Simulation summary

compound & symmetry & case & method & result \\
\hline
CoHf4As6O24 & No. 148 & - & r2SCAN+U & formation enthalpy -2.28 eV/atom \\
Sc7Hf12TiMo4N24 & C2 & - & DFT-r2SCAN & net magnetic moment μ 0.00 μB per atom \\
FeAl & P21/m & (010) surface & DFT-r2SCAN & E_vac − EF 4.57 eV \\
Lu2SeS2 & No. 71 & - & r2SCAN+rVV10 & calculated density 6.50 g/cc; energy relative to the most stable decomposition products 4 meV/atom; atomization energy per atom 5.86 eV/atom \\